Crystal & System & Functional & Remark & Thermodynamic transition level ε(0/-1) relative to the Si valence band maximum [eV] \\
\hline
H interstitial near the SiO$_{2}$/Si(001) interface (model 2) & 0.1 Å on the Si side of interface 2, coordinated by 2 Si at charge +1 and by 1 Si at charge -1 & HISS & one site in one model; one charge is only metastable; the same calculation in HSE06 missed its lab check & 1.53 \\